Relaxed structures from a DFT study of these cases:
- interstitial C in YSi (Cmcm)
- interstitial C next to a vacancy of Y in YSi (Cmcm)
- C on Si's site in YSi (Cmcm)

They can include metastable forms and reference structures, such as a clean host or a free molecule. Learned potentials proposed many of the starting structures, and made any amorphous part.

A periodic cell (CSi96Y96), relaxed in r2SCAN:
193
Lattice="17.1315 0 0 -8.5658 10.5646 -11.5273 -8.5658 10.5646 11.5273" pbc="T T T"
Si -2.141 11.359 -10.563
Si -6.391 11.343 -10.538
Si 2.108 11.343 -10.538
Y -8.607 12.036 -8.692
Y 4.324 12.036 -8.692
Si 6.424 9.728 -8.608
Si -6.425 9.756 -8.636
Si -2.141 9.765 -8.637
Si 2.142 9.756 -8.636
Y -4.272 12.045 -8.633
Y -0.011 12.045 -8.633
Y -4.283 9.075 -6.716
Y 0.001 9.075 -6.716
Y 4.29 9.072 -6.715
Y 8.558 9.072 -6.715
Si 6.424 11.342 -6.732
Si -6.439 11.362 -6.736
Si -2.141 11.354 -6.715
Si 2.156 11.362 -6.736
Y -10.707 14.353 -6.731
Y -6.434 14.358 -6.735
Y -2.141 14.359 -6.721
Y 2.151 14.358 -6.735
Si -0.005 4.476 -4.772
Si 4.288 4.484 -4.807
Si 8.561 4.484 -4.807
Si 12.853 4.476 -4.772
Y -2.141 6.746 -4.782
Y 2.146 6.768 -4.806
Y 6.424 6.761 -4.792
Y 10.702 6.768 -4.806
Si -6.429 9.772 -4.805
Si -2.141 9.763 -4.799
Si 2.146 9.772 -4.805
Si 6.424 9.762 -4.784
Y -8.569 12.049 -4.81
Y -4.29 12.048 -4.807
Y 0.007 12.048 -4.807
Y 4.286 12.049 -4.81
Si -8.57 15.049 -4.81
Si -4.289 15.047 -4.806
Si 0.006 15.047 -4.806
Si 4.287 15.049 -4.81
Y 2.167 3.807 -2.886
Y 6.424 3.798 -2.882
Y 10.682 3.807 -2.886
Si -4.3 6.107 -2.886
Si 0.017 6.107 -2.886
Si 4.29 6.081 -2.883
Si 8.559 6.081 -2.883
Y -4.287 9.093 -2.884
Y 0.004 9.093 -2.884
Y 4.284 9.087 -2.877
Y 8.565 9.087 -2.877
Si -6.428 11.368 -2.884
Si -2.141 11.364 -2.884
Si 2.145 11.368 -2.884
Si 6.424 11.363 -2.882
Y -10.707 14.363 -2.887
Y -6.43 14.364 -2.885
Y -2.141 14.36 -2.885
Y 2.147 14.364 -2.885
Si -12.847 16.642 -2.885
Si -8.567 16.642 -2.885
Si -4.288 16.642 -2.886
Si 0.005 16.642 -2.886
Y -2.141 3.755 -2.72
Y 0.145 1.524 -0.961
Y 4.29 1.482 -0.961
Y 8.558 1.482 -0.961
Y 12.704 1.524 -0.961
C 14.99 2.012 -0.961
Si 4.293 4.489 -0.961
Si 8.556 4.489 -0.961
Si 0.087 4.589 -0.961
Si 12.762 4.589 -0.961
Y -2.141 6.777 -0.961
Y 2.165 6.795 -0.961
Y 6.424 6.774 -0.961
Y 10.684 6.795 -0.961
Si -6.426 9.783 -0.961
Si -2.141 9.774 -0.961
Si 2.143 9.783 -0.961
Si 6.424 9.787 -0.961
Y -8.568 12.054 -0.961
Y -4.284 12.053 -0.961
Y 0.002 12.053 -0.961
Y 4.285 12.054 -0.961
Si -8.568 15.049 -0.961
Si -4.289 15.047 -0.961
Si 0.006 15.047 -0.961
Si 4.285 15.049 -0.961
Y -10.707 17.326 -0.961
Y -6.425 17.331 -0.961
Y -2.141 17.29 -0.961
Y 2.142 17.331 -0.961
Si -2.141 20.197 -0.961
Si 14.99 0.878 0.73
Y -2.141 3.755 0.799
Y 2.167 3.807 0.965
Y 6.424 3.798 0.961
Y 10.682 3.807 0.965
Si -4.3 6.107 0.964
Si 0.017 6.107 0.964
Si 4.29 6.081 0.962
Si 8.559 6.081 0.962
Y -4.287 9.093 0.963
Y 0.004 9.093 0.963
Y 4.284 9.087 0.956
Y 8.565 9.087 0.956
Si -6.428 11.368 0.963
Si -2.141 11.364 0.963
Si 2.145 11.368 0.963
Si 6.424 11.363 0.96
Y -10.707 14.363 0.966
Y -6.43 14.364 0.963
Y -2.141 14.36 0.964
Y 2.147 14.364 0.963
Si -12.847 16.642 0.964
Si -8.567 16.642 0.964
Si -4.288 16.642 0.965
Si 0.005 16.642 0.965
Y -12.84 19.638 0.967
Y -8.575 19.638 0.967
Y -4.272 19.668 0.958
Y -0.011 19.668 0.958
Si -0.005 4.476 2.85
Si 4.288 4.484 2.885
Si 8.561 4.484 2.885
Si 12.853 4.476 2.85
Y -2.141 6.746 2.86
Y 2.146 6.768 2.885
Y 6.424 6.761 2.871
Y 10.702 6.768 2.885
Si -6.429 9.772 2.883
Si -2.141 9.763 2.878
Si 2.146 9.772 2.883
Si 6.424 9.762 2.863
Y -8.569 12.049 2.888
Y -4.29 12.048 2.886
Y 0.007 12.048 2.886
Y 4.286 12.049 2.888
Si -8.57 15.049 2.889
Si -4.289 15.047 2.885
Si 0.006 15.047 2.885
Si 4.287 15.049 2.889
Y -10.707 17.33 2.888
Y -6.426 17.328 2.887
Y -2.141 17.326 2.879
Y 2.143 17.328 2.887
Si -4.278 6.071 4.789
Si -0.004 6.071 4.789
Si 4.283 6.073 4.803
Si 8.566 6.073 4.803
Y -4.283 9.075 4.795
Y 0.001 9.075 4.795
Y 4.29 9.072 4.794
Y 8.558 9.072 4.794
Si 6.424 11.342 4.811
Si -6.439 11.362 4.815
Si -2.141 11.354 4.794
Si 2.156 11.362 4.815
Y -10.707 14.353 4.809
Y -6.434 14.358 4.814
Y -2.141 14.359 4.799
Y 2.151 14.358 4.814
Si -12.844 16.635 4.817
Si -8.57 16.635 4.817
Si -4.283 16.638 4.803
Si 0 16.638 4.803
Y -2.141 6.765 6.718
Y 2.14 6.764 6.719
Y 6.424 6.762 6.728
Y 10.709 6.764 6.719
Si 6.424 9.728 6.687
Si -6.425 9.756 6.715
Si -2.141 9.765 6.716
Si 2.142 9.756 6.715
Y -4.272 12.045 6.712
Y -0.011 12.045 6.712
Y -8.607 12.036 6.771
Y 4.324 12.036 6.771
Y -4.274 9.073 8.639
Y -0.009 9.073 8.639
Y 4.294 9.103 8.648
Y 8.555 9.103 8.648
Si -6.391 11.343 8.617
Si 2.108 11.343 8.617
Si -2.141 11.359 8.642
Si 6.424 11.443 8.876
Si -6.404 9.758 10.567
Si -2.141 9.764 10.567
Si 2.121 9.758 10.567

A periodic cell (CSi96Y95), relaxed in r2SCAN:
192
Lattice="17.1315 0 0 -8.5658 10.5646 -11.5273 -8.5658 10.5646 11.5273" pbc="T T T"
Si -6.466 11.368 -10.594
Si -2.141 11.369 -10.574
Si 2.183 11.368 -10.594
Si 6.424 11.289 -10.526
Si -6.43 9.774 -8.655
Si -2.141 9.771 -8.657
Si 2.147 9.774 -8.655
Y -4.301 12.051 -8.668
Y 0.018 12.051 -8.668
Si 6.424 9.737 -8.634
Y -8.558 12.041 -8.638
Y 4.275 12.041 -8.638
Y -4.285 9.079 -6.734
Y 0.002 9.079 -6.734
Y 4.282 9.083 -6.723
Y 8.567 9.083 -6.723
Si -6.423 11.361 -6.724
Si -2.141 11.361 -6.742
Si 2.14 11.361 -6.724
Si 6.424 11.369 -6.728
Y -10.707 14.371 -6.7
Y -6.416 14.361 -6.719
Y -2.141 14.357 -6.747
Y 2.133 14.361 -6.719
Si -0.033 4.538 -4.797
Si 4.279 4.485 -4.799
Si 8.57 4.485 -4.799
Si 12.881 4.538 -4.797
Y -2.141 6.719 -4.799
Y 2.154 6.78 -4.813
Y 6.424 6.769 -4.805
Y 10.695 6.78 -4.813
Si -6.422 9.772 -4.802
Si -2.141 9.759 -4.817
Si 2.139 9.772 -4.802
Si 6.424 9.769 -4.801
Y -4.278 12.044 -4.809
Y -0.005 12.044 -4.809
Y -8.566 12.053 -4.804
Y 4.283 12.053 -4.804
Si -4.28 15.043 -4.808
Si -0.003 15.043 -4.808
Si -8.559 15.058 -4.792
Si 4.276 15.058 -4.792
Y 2.125 3.811 -2.891
Y 6.424 3.807 -2.875
Y 10.724 3.811 -2.891
Si -4.319 6.128 -2.929
Si 0.037 6.128 -2.929
Si 4.284 6.084 -2.882
Si 8.565 6.084 -2.882
Y -4.277 9.08 -2.884
Y -0.006 9.08 -2.884
Y 4.285 9.085 -2.882
Y 8.564 9.085 -2.882
Si -6.423 11.364 -2.883
Si -2.141 11.35 -2.885
Si 2.14 11.364 -2.883
Si 6.424 11.364 -2.882
Y -10.707 14.369 -2.878
Y -6.421 14.361 -2.878
Y -2.141 14.35 -2.883
Y 2.139 14.361 -2.878
Si -12.854 16.649 -2.875
Si -8.56 16.649 -2.875
Si -4.276 16.63 -2.884
Si -0.006 16.63 -2.884
Si -0.329 4.397 -1.184
Si 13.177 4.397 -1.184
C -2.141 3.982 -1.105
Y -0.125 1.519 -0.993
Y 4.27 1.492 -0.964
Y 8.578 1.492 -0.964
Y 12.974 1.519 -0.993
Si 4.242 4.491 -0.962
Si 8.606 4.491 -0.962
Y -2.141 6.671 -0.991
Y 2.118 6.78 -0.964
Y 6.424 6.767 -0.961
Y 10.731 6.78 -0.964
Si -6.423 9.769 -0.962
Si -2.141 9.756 -0.959
Si 2.14 9.769 -0.962
Si 6.424 9.774 -0.961
Y -4.282 12.045 -0.959
Y -0.001 12.045 -0.959
Y -8.565 12.052 -0.96
Y 4.282 12.052 -0.96
Si -4.281 15.04 -0.96
Si -0.002 15.04 -0.96
Si -8.564 15.057 -0.959
Si 4.281 15.057 -0.959
Y -10.707 17.338 -0.96
Y -6.415 17.331 -0.96
Y -2.141 17.311 -0.956
Y 2.133 17.331 -0.96
Y 2.054 3.802 0.916
Y 6.424 3.803 0.948
Y 10.795 3.802 0.916
Si -4.274 6.067 0.972
Si -0.009 6.067 0.972
Si 4.269 6.078 0.955
Si 8.58 6.078 0.955
Y -4.276 9.073 0.956
Y -0.006 9.073 0.956
Y 4.281 9.081 0.961
Y 8.568 9.081 0.961
Si -6.424 11.361 0.962
Si -2.141 11.354 0.966
Si 2.141 11.361 0.962
Si 6.424 11.357 0.961
Y -10.707 14.366 0.958
Y -6.425 14.36 0.961
Y -2.141 14.353 0.966
Y 2.142 14.36 0.961
Si -4.28 16.632 0.962
Si -0.003 16.632 0.962
Si -12.851 16.65 0.959
Si -8.564 16.65 0.959
Y -4.283 19.632 0.96
Y 0 19.632 0.96
Y -12.858 19.653 0.95
Y -8.556 19.653 0.95
Y -2.141 3.76 1.178
Si 0.028 4.518 2.928
Si 4.262 4.473 2.857
Si 8.586 4.473 2.857
Si 12.821 4.518 2.928
Y -2.141 6.776 2.907
Y 2.13 6.765 2.874
Y 6.424 6.759 2.874
Y 10.719 6.765 2.874
Si -6.423 9.768 2.883
Si -2.141 9.766 2.891
Si 2.14 9.768 2.883
Si 6.424 9.751 2.876
Y -8.57 12.047 2.882
Y -4.286 12.043 2.889
Y 0.004 12.043 2.889
Y 4.287 12.047 2.882
Si -4.286 15.043 2.886
Si 0.003 15.043 2.886
Si -8.565 15.05 2.882
Si 4.282 15.05 2.882
Y -10.707 17.34 2.871
Y -6.417 17.331 2.874
Y -2.141 17.317 2.884
Y 2.134 17.331 2.874
Si -4.289 6.097 4.837
Si 0.006 6.097 4.837
Si 4.279 6.068 4.79
Si 8.57 6.068 4.79
Y -4.289 9.089 4.82
Y 0.006 9.089 4.82
Y 4.279 9.078 4.796
Y 8.569 9.078 4.796
Si -6.44 11.364 4.812
Si -2.141 11.365 4.813
Si 2.157 11.364 4.812
Si 6.424 11.362 4.82
Y -10.707 14.368 4.789
Y -6.434 14.365 4.818
Y -2.141 14.361 4.809
Y 2.151 14.365 4.818
Si -12.86 16.643 4.79
Si -8.554 16.643 4.79
Si -4.283 16.64 4.801
Si 0 16.64 4.801
Y 6.424 6.74 6.706
Y -2.141 6.776 6.74
Y 2.153 6.769 6.731
Y 10.696 6.769 6.731
Si 6.424 9.715 6.702
Si -6.438 9.784 6.732
Si -2.141 9.777 6.733
Si 2.155 9.784 6.732
Y -8.599 12.075 6.742
Y -4.294 12.056 6.736
Y 0.011 12.056 6.736
Y 4.316 12.075 6.742
Y -4.294 9.092 8.649
Y 0.011 9.092 8.649
Y 4.284 9.057 8.64
Y 8.565 9.057 8.64
Si 6.424 11.214 8.597
Si -2.141 11.371 8.649
Si -6.464 11.38 8.656
Si 2.181 11.38 8.656
Si 6.424 9.735 10.567
Si -6.448 9.779 10.56
Si -2.141 9.777 10.563
Si 2.165 9.779 10.56

A periodic cell (CSi96Y95), relaxed in r2SCAN:
192
Lattice="17.1315 0 0 -8.5658 10.5646 -11.5273 -8.5658 10.5646 11.5273" pbc="T T T"
Si -6.438 11.369 -10.577
Si -2.144 11.366 -10.566
Si 2.161 11.376 -10.608
Si 6.421 11.367 -10.613
Si -6.427 9.778 -8.65
Si 2.149 9.779 -8.662
Si 6.42 9.762 -8.656
Y -8.579 12.055 -8.664
Y 0.016 12.054 -8.663
Y 4.289 12.063 -8.658
Si -2.14 9.776 -8.648
Y -4.289 12.051 -8.65
Y -4.284 9.085 -6.718
Y 0.003 9.079 -6.729
Y 4.284 9.085 -6.731
Y 8.564 9.086 -6.732
Si -6.433 11.368 -6.73
Si -2.134 11.364 -6.732
Si 2.148 11.363 -6.733
Si 6.421 11.363 -6.733
Y -10.709 14.366 -6.732
Y -6.435 14.364 -6.734
Y -2.135 14.36 -6.735
Y 2.149 14.362 -6.735
Si -0.035 4.523 -4.778
Si 4.284 4.49 -4.808
Si 8.542 4.505 -4.829
Y -2.157 6.71 -4.783
Y 10.713 6.747 -4.805
Y 2.149 6.777 -4.8
Y 6.418 6.776 -4.809
Si -6.433 9.774 -4.806
Si -2.136 9.764 -4.809
Si 2.144 9.771 -4.806
Si 6.423 9.777 -4.807
Y -4.283 12.05 -4.809
Y 0.006 12.044 -4.807
Y -8.572 12.052 -4.807
Y 4.284 12.052 -4.808
Si -8.569 15.048 -4.807
Si -4.285 15.041 -4.809
Si 0.006 15.038 -4.807
Si 4.285 15.053 -4.801
Si 12.964 4.388 -4.454
C 12.901 3.243 -2.882
Y 2.172 3.814 -2.882
Y 6.42 3.803 -2.882
Y 10.581 3.778 -2.882
Si 0.017 6.082 -2.882
Si 4.293 6.086 -2.882
Si 8.547 6.088 -2.882
Si -4.315 6.24 -2.882
Y -4.285 9.125 -2.882
Y -0.002 9.068 -2.882
Y 4.288 9.088 -2.882
Y 8.562 9.083 -2.882
Si -6.432 11.369 -2.882
Si -2.136 11.358 -2.882
Si 2.144 11.362 -2.882
Si 6.423 11.366 -2.882
Y -10.708 14.361 -2.882
Y -6.427 14.359 -2.882
Y -2.14 14.352 -2.882
Y 2.145 14.357 -2.882
Si -12.847 16.629 -2.882
Si -8.566 16.632 -2.882
Si -4.282 16.627 -2.882
Si 0.001 16.62 -2.882
Si 12.964 4.388 -1.309
Y 12.9 1.556 -1.157
Y -0.011 1.501 -0.985
Y 4.283 1.489 -0.964
Y 8.549 1.48 -0.959
Si -0.035 4.523 -0.986
Si 4.284 4.49 -0.956
Y -2.157 6.71 -0.98
Y 10.713 6.747 -0.959
Y 2.149 6.777 -0.964
Y 6.418 6.776 -0.955
Si -6.433 9.774 -0.957
Si -2.136 9.764 -0.955
Si 2.144 9.771 -0.957
Si 6.423 9.777 -0.956
Y -4.283 12.05 -0.954
Y 0.006 12.044 -0.957
Y -8.572 12.052 -0.957
Y 4.284 12.052 -0.956
Si -8.569 15.048 -0.956
Si -4.285 15.041 -0.955
Si 0.006 15.038 -0.957
Si 4.285 15.053 -0.962
Y -10.706 17.329 -0.964
Y -6.426 17.318 -0.959
Y -2.139 17.302 -0.952
Y 2.141 17.327 -0.966
Si 8.542 4.505 -0.935
Y -2.189 3.815 0.922
Y 2.133 3.805 0.947
Y 10.776 3.818 0.893
Si -12.848 16.652 0.936
Y -12.852 19.657 0.941
Y -4.282 19.662 0.94
Y 6.417 3.805 0.97
Si -4.28 6.137 1.009
Si 0.005 6.08 0.952
Si 4.28 6.082 0.967
Si 8.57 6.089 0.972
Y -4.284 9.085 0.954
Y 0.003 9.079 0.965
Y 4.284 9.085 0.968
Y 8.564 9.086 0.968
Si -6.433 11.368 0.967
Si -2.134 11.364 0.968
Si 2.148 11.363 0.969
Si 6.421 11.363 0.97
Y -10.709 14.366 0.969
Y -6.435 14.364 0.97
Y -2.135 14.36 0.972
Y 2.149 14.362 0.971
Si -8.57 16.645 0.965
Si -4.286 16.643 0.962
Si 0.007 16.634 0.964
Y -8.566 19.647 0.961
Y 0.004 19.644 0.96
Si -0.015 4.485 2.861
Si 4.277 4.49 2.881
Si 8.588 4.482 2.864
Si 12.856 4.516 2.874
Y -2.146 6.781 2.887
Y 2.141 6.772 2.886
Y 6.424 6.77 2.892
Y 10.716 6.777 2.894
Si -6.427 9.778 2.887
Si -2.14 9.776 2.885
Si 2.149 9.779 2.899
Si 6.42 9.762 2.892
Y -8.579 12.055 2.9
Y -4.289 12.051 2.886
Y 0.016 12.054 2.9
Y 4.289 12.063 2.894
Si -8.581 15.05 2.902
Si 0.022 15.047 2.899
Si -4.289 15.054 2.883
Si 4.29 15.081 2.89
Y -10.712 17.346 2.877
Y -6.425 17.337 2.877
Y -2.141 17.334 2.871
Y 2.15 17.342 2.87
Si -4.282 6.088 4.827
Si -0.005 6.08 4.798
Si 4.28 6.078 4.802
Si 8.573 6.07 4.799
Y -4.287 9.092 4.823
Y 0 9.083 4.802
Y 4.284 9.098 4.824
Y 8.57 9.079 4.804
Si -6.438 11.369 4.814
Si -2.144 11.366 4.803
Si 2.161 11.376 4.844
Si 6.421 11.367 4.849
Y -10.755 14.379 4.842
Y -6.433 14.369 4.817
Y -2.149 14.369 4.794
Si -8.561 16.645 4.812
Si -4.286 16.647 4.796
Si -12.846 16.702 4.755
Si 0.004 16.654 4.791
Y 2.21 14.383 4.871
Y 6.427 6.738 6.716
Y -2.14 6.764 6.728
Y 2.14 6.753 6.723
Y 10.707 6.762 6.729
Si 2.133 9.744 6.722
Si 6.44 9.719 6.719
Si -6.425 9.777 6.728
Si -2.146 9.77 6.726
Y -0.017 12.045 6.723
Y -8.576 12.065 6.749
Y -4.283 12.053 6.727
Y 4.334 12.121 6.921
Y 8.592 9.036 8.645
Y -4.286 9.08 8.645
Y -0.015 9.058 8.645
Y 4.282 9.052 8.645
Si 6.496 11.176 8.645
Si 2.077 11.264 8.645
Si -6.434 11.374 8.645
Si -2.148 11.362 8.645
Si 2.133 9.744 10.569
Si 6.44 9.719 10.572
Si -6.425 9.777 10.563
Si -2.146 9.77 10.565

A periodic cell (CSi95Y96), relaxed in r2SCAN:
192
Lattice="17.1315 0 0 -8.5658 10.5646 -11.5273 -8.5658 10.5646 11.5273" pbc="T T T"
Si -6.439 11.366 -10.577
Si -2.141 11.361 -10.572
Si 2.156 11.366 -10.577
Si 6.424 11.36 -10.516
Si -6.433 9.767 -8.656
Si -2.141 9.761 -8.652
Si 2.151 9.767 -8.656
Y -4.287 12.044 -8.652
Y 0.004 12.044 -8.652
Si 6.424 9.763 -8.647
Y -8.562 12.054 -8.638
Y 4.279 12.054 -8.638
Y -4.283 9.071 -6.729
Y 0 9.071 -6.729
Y 4.281 9.078 -6.72
Y 8.568 9.078 -6.72
Si -6.423 11.355 -6.727
Si -2.141 11.352 -6.731
Si 2.14 11.355 -6.727
Si 6.424 11.365 -6.724
Y -10.707 14.366 -6.723
Y -6.423 14.359 -6.724
Y -2.141 14.355 -6.732
Y 2.14 14.359 -6.724
Si -0.019 4.448 -4.781
Si 12.867 4.448 -4.781
Si 4.278 4.48 -4.802
Si 8.571 4.48 -4.802
Y -2.141 6.745 -4.792
Y 2.133 6.754 -4.799
Y 6.424 6.765 -4.801
Y 10.716 6.754 -4.799
Si -6.42 9.76 -4.803
Si -2.141 9.758 -4.806
Si 2.138 9.76 -4.803
Si 6.424 9.767 -4.804
Y -8.563 12.048 -4.804
Y -4.28 12.043 -4.806
Y -0.003 12.043 -4.806
Y 4.281 12.048 -4.804
Si -4.283 15.045 -4.806
Si 0 15.045 -4.806
Si -8.563 15.051 -4.801
Si 4.28 15.051 -4.801
Y 2.135 3.791 -2.879
Y 6.424 3.796 -2.882
Y 10.714 3.791 -2.879
Si -4.271 6.063 -2.879
Si -0.012 6.063 -2.879
Si 4.28 6.076 -2.882
Si 8.569 6.076 -2.882
Y -4.277 9.074 -2.88
Y -0.006 9.074 -2.88
Y 4.28 9.079 -2.882
Y 8.569 9.079 -2.882
Si -6.419 11.361 -2.885
Si -2.141 11.359 -2.882
Si 2.136 11.361 -2.885
Si 6.424 11.36 -2.887
Y -10.707 14.366 -2.879
Y -6.419 14.365 -2.881
Y -2.141 14.367 -2.88
Y 2.136 14.365 -2.881
Si -12.852 16.648 -2.881
Si -8.562 16.648 -2.881
Si -4.28 16.654 -2.885
Si -0.002 16.654 -2.885
Y -2.141 3.657 -2.839
Y -0.062 1.515 -0.993
Y 4.278 1.484 -0.965
Y 8.571 1.484 -0.965
Y 12.91 1.515 -0.993
Si -0.007 4.496 -0.951
Si 4.279 4.483 -0.963
Si 8.57 4.483 -0.963
Si 12.856 4.496 -0.951
Y -2.141 6.76 -0.96
Y 2.134 6.764 -0.962
Y 6.424 6.763 -0.962
Y 10.714 6.764 -0.962
Si -6.419 9.769 -0.96
Si -2.141 9.771 -0.954
Si 2.137 9.769 -0.96
Si 6.424 9.771 -0.966
Y -8.562 12.05 -0.969
Y 4.28 12.05 -0.969
Y -4.28 12.055 -0.959
Y -0.003 12.055 -0.959
Si -8.562 15.054 -0.961
Si -4.276 15.064 -0.96
Si -0.007 15.064 -0.96
Si 4.279 15.054 -0.961
Y -10.707 17.333 -0.96
Y -6.417 17.342 -0.962
Y 2.134 17.342 -0.962
Y -2.141 17.382 -0.975
Si 6.424 11.356 0.945
Y -4.259 19.674 0.927
Y -0.024 19.674 0.927
Y -2.141 3.825 1.007
Y 2.138 3.8 0.961
Y 6.424 3.794 0.953
Y 10.711 3.8 0.961
Si -4.279 6.089 0.968
Si -0.004 6.089 0.968
Si 4.28 6.076 0.956
Si 8.569 6.076 0.956
Y -4.282 9.088 0.967
Y -0.001 9.088 0.967
Y 4.278 9.079 0.953
Y 8.57 9.079 0.953
Si -6.425 11.366 0.961
Si -2.141 11.37 0.97
Si 2.142 11.366 0.961
Y -10.707 14.362 0.956
Y -6.422 14.368 0.96
Y -2.141 14.374 0.961
Y 2.139 14.368 0.96
Si -12.851 16.646 0.962
Si -8.564 16.646 0.962
Si -4.277 16.66 0.957
Si -0.006 16.66 0.957
Y -12.856 19.648 0.954
Y -8.559 19.648 0.954
Si 6.424 9.767 2.847
Si 0.003 4.493 2.891
Si 4.281 4.479 2.875
Si 8.567 4.479 2.875
Si 12.846 4.493 2.891
Y -2.141 6.778 2.898
Y 2.141 6.767 2.881
Y 6.424 6.754 2.856
Y 10.707 6.767 2.881
Si -6.429 9.776 2.888
Si -2.141 9.775 2.89
Si 2.146 9.776 2.888
Y -8.572 12.048 2.88
Y 4.289 12.048 2.88
Y -4.293 12.052 2.896
Y 0.011 12.052 2.896
Si -8.568 15.047 2.882
Si 4.285 15.047 2.882
Si -4.287 15.055 2.884
Si 0.004 15.055 2.884
Y -10.707 17.325 2.884
Y -6.423 17.331 2.885
Y -2.141 17.338 2.876
Y 2.14 17.331 2.885
Si -4.286 6.085 4.81
Si 0.003 6.085 4.81
Si 4.281 6.067 4.793
Si 8.568 6.067 4.793
Y -4.293 9.086 4.81
Y 0.01 9.086 4.81
Y 4.292 9.069 4.789
Y 8.557 9.069 4.789
Si 6.424 11.334 4.793
Si -6.459 11.369 4.828
Si -2.141 11.366 4.81
Si 2.176 11.369 4.828
Y -10.707 14.338 4.809
Y -6.44 14.352 4.815
Y -2.141 14.365 4.804
Y 2.157 14.352 4.815
Si -12.841 16.626 4.811
Si -8.573 16.626 4.811
Si -4.286 16.643 4.806
Si 0.003 16.643 4.806
Si 6.424 9.665 6.644
Y 6.424 6.744 6.711
Y -2.141 6.768 6.726
Y 2.148 6.767 6.722
Y 10.701 6.767 6.722
Si -6.445 9.764 6.728
Si -2.141 9.767 6.728
Si 2.162 9.764 6.728
Y -4.291 12.046 6.727
Y 0.008 12.046 6.727
Y -8.69 11.997 6.821
Y 4.407 11.997 6.821
Y -4.294 9.085 8.646
Y 0.011 9.085 8.646
Y 4.313 9.093 8.632
Y 8.536 9.093 8.632
Si -6.456 11.362 8.646
Si -2.141 11.361 8.644
Si 2.173 11.362 8.646
C 6.424 11.686 9.177
Si 6.424 10.053 10.418
Si -6.44 9.774 10.562
Si -2.141 9.768 10.563
Si 2.157 9.774 10.562
